{"compound": "AlB2-type yttrium diboride", "system": "point defect Sb_Y, 1/18 substitution", "method": "GGA-PBEsol", "density of states within about 0.4 eV of the Fermi level [states/eV per atom]": 0.306}
{"compound": "B2 VRu", "space_group": "Pm-3m", "system": "Hf substituting for V, 1 in 16", "method": "HSE", "density of states within about 0.4 eV of the Fermi level [states/eV per atom]": 1.065}
{"compound": "Ag7AuSn", "space_group": "Imm2", "method": "HSE12s", "density of states within about 0.4 eV of the Fermi level [states/eV per atom]": 0.230, "energy of mixing from Au8Sn and Ag8Sn in the I4/mmm structure [meV/atom]": -18.64}
{"compound": "Mg6InSn", "space_group": "P4/mmm, no. 123", "method": "r²SCAN", "remark": "doubtful", "density of states within about 0.4 eV of the Fermi level [states/eV per atom]": 0.423}
{"compound": "W", "space_group": "Im-3m", "method": "LDA", "remark": "doubtful", "density of states within about 0.4 eV of the Fermi level [states/eV per atom]": 0.584}
{"compound": "V5Se4", "space_group": "I4/m", "method": "r²SCAN", "density of states within about 0.4 eV of the Fermi level [states/eV per atom]": 0.650}
{"compound": "BaMn2PAs", "space_group": "I4mm, no. 107", "system": "point defect Ge_As, 1/5 substitution", "method": "GGA-PBEsol", "remark": "doubtful: the cells may be in different spin or electronic states, so their differences needn't come from the stated change", "density of states within about 0.4 eV of the Fermi level [states/eV per atom]": 0.690}
{"compound": "IrB (iridium monoboride)", "space_group": "P63/mmc, no. 194", "system": "point defect Al_B, 1/16 substitution", "method": "HSE", "density of states within about 0.4 eV of the Fermi level [states/eV per atom]": 0.113}
{"compound": "Pd10Pb2BiSb", "space_group": "I4/mmm, no. 139", "method": "OFR2", "density of states within about 0.4 eV of the Fermi level [states/eV per atom]": 0.395}
{"compound": "La4Pd2Ag5", "space_group": "P2/m, no. 10", "method": "r²SCAN", "density of states within about 0.4 eV of the Fermi level [states/eV per atom]": 0.658}
{"compound": "La2Ni4AuSb3", "space_group": "P-4m2", "system": "Cd substituting for Au, 1 in 4", "method": "HSE", "density of states within about 0.4 eV of the Fermi level [states/eV per atom]": 0.353}
{"compound": "ScTi2Ru3", "space_group": "P4/mmm, no. 123", "method": "r2SCAN+rVV10", "density of states within about 0.4 eV of the Fermi level [states/eV per atom]": 0.389}
{"compound": "UPdSn", "space_group": "P63/mmc", "system": "neutral Sn vacancy, 36-atom cell", "method": "LDA", "density of states within about 0.4 eV of the Fermi level [states/eV per atom]": 1.729, "spin polarisation near the Fermi level [%]": 47.59, "net spin moment of the cell [μB]": 30, "largest spin moment on one atom [μB]": 1.961}
{"compound": "Ru6Al5P", "space_group": "Immm, no. 71", "system": "neutral point defect Al_Ru (next to 6 Al, 2 P and 6 Ru), calculated in a cell of 24 atoms", "method": "r2SCAN+D3(BJ)-ATM", "density of states within about 0.4 eV of the Fermi level [states/eV per atom]": 0.256}
{"compound": "Ag2Cu5Al5", "space_group": "P3m1, no. 156", "system": "point defect Ni_Ag (next to 9 Ag and 3 Cu), 1/8 substitution", "method": "HSE", "density of states within about 0.4 eV of the Fermi level [states/eV per atom]": 0.261}
{"compound": "Ta2WN3", "space_group": "P3, no. 143", "system": "point defect Sb_W, 1/6 substitution", "method": "HSE", "density of states within about 0.4 eV of the Fermi level [states/eV per atom]": 0.227}
{"compound": "Au2Si", "space_group": "Fm-3m", "method": "LDA", "density of states within about 0.4 eV of the Fermi level [states/eV per atom]": 0.360}
{"compound": "Ti4TaV3C4", "space_group": "R3m", "system": "Zr substituting for Ti (site 2 of 2), 1 in 8", "method": "HSEsol", "density of states within about 0.4 eV of the Fermi level [states/eV per atom]": 0.499}
{"compound": "NaInGe", "space_group": "F-43m, no. 216", "system": "neutral point defect Ge_i, calculated in a cell of 24 atoms", "method": "r²SCAN", "density of states within about 0.4 eV of the Fermi level [states/eV per atom]": 0.197}
{"compound": "Pt4Ni3Ga", "space_group": "C2/m", "method": "GGA-PBEsol", "density of states within about 0.4 eV of the Fermi level [states/eV per atom]": 1.185, "spin polarisation near the Fermi level [%]": -31.58, "largest spin moment on one atom [μB]": 0.643}
{"compound": "MoVS2Se2", "space_group": "P-6m2, no. 187", "system": "point defect Bi_Mo, 1/4 substitution", "method": "AM05", "density of states within about 0.4 eV of the Fermi level [states/eV per atom]": 0.650, "spin polarisation near the Fermi level [%]": -13.29, "net spin moment of the cell [μB]": 2.583, "largest spin moment on one atom [μB]": 0.591}
{"compound": "SrAu2Al2", "space_group": "P4/nmm, no. 129", "method": "GGA-PBEsol", "density of states within about 0.4 eV of the Fermi level [states/eV per atom]": 0.473}
{"compound": "La2CuAl6Si4", "space_group": "R-3m", "method": "optB88-vdW", "density of states within about 0.4 eV of the Fermi level [states/eV per atom]": 0.297}
{"compound": "Pd2B", "space_group": "Pnnm", "system": "Li substituting for Pd, 1 in 16", "method": "optB88-vdW", "density of states within about 0.4 eV of the Fermi level [states/eV per atom]": 0.266}
{"compound": "BaOsFeO6", "space_group": "P312, no. 149", "method": "GGA-PBEsol", "remark": "doubtful", "density of states within about 0.4 eV of the Fermi level [states/eV per atom]": 0.488, "largest spin moment on one atom [μB]": 1.262}
{"compound": "LaPdGa2Al4", "space_group": "P4/mmm", "system": "Au substituting for Pd, 1 in 4", "method": "HSEsol", "density of states within about 0.4 eV of the Fermi level [states/eV per atom]": 0.173}
{"compound": "Ni2Ge (dinickel germanide)", "space_group": "P63/mmc, no. 194", "system": "point defect Cr_Ge, 16.7% Cr doping", "method": "MS-PBEl", "density of states within about 0.4 eV of the Fermi level [states/eV per atom]": 0.646, "spin polarisation near the Fermi level [%]": 11.47, "net spin moment of the cell [μB]": 3.608, "largest spin moment on one atom [μB]": 2.933}
{"compound": "Mg5Al9", "space_group": "R-3m", "system": "Pb substituting for Al (site 1 of 3), 1 in 36", "method": "optB86b-vdW", "density of states within about 0.4 eV of the Fermi level [states/eV per atom]": 0.414}
{"compound": "ZrPdAg", "space_group": "P4/nmm, no. 129", "system": "point defect Mo_Zr, 1/8 substitution", "method": "GGA-PBEsol", "density of states within about 0.4 eV of the Fermi level [states/eV per atom]": 0.519}
{"compound": "URhGa5", "space_group": "P4/mmm, no. 123", "method": "r²SCAN", "density of states within about 0.4 eV of the Fermi level [states/eV per atom]": 0.707}
{"compound": "Mg4La3Sc", "space_group": "P4/mmm, no. 123", "system": "neutral point defect La_Mg (9-fold site), calculated in a cell of 32 atoms", "method": "AM05", "density of states within about 0.4 eV of the Fermi level [states/eV per atom]": 1.102}
{"compound": "TaFeAs", "space_group": "Pnma, no. 62", "system": "neutral point defect V_Ta, calculated in a cell of 24 atoms", "method": "LDA", "density of states within about 0.4 eV of the Fermi level [states/eV per atom]": 0.747}